First-principles data

Mn substituting for Sc at the coincidence interface of Al3Sc(111) with Ti(0001) (one solute atom per 0.87 nm², matched at 1:4 surface cells, rotated by 0°, Ti strained by -1.6% and -1.6%) was studied in r²SCAN (remark: not checked against measurements; an idealized interface, with no sites tried inside the Ti; the conductor would break within itself first), where its free-surface segregation energy from a substitutional site in bulk Al3Sc (negative if bound) (solute on the Al3Sc fracture surface) equals -0.54 eV.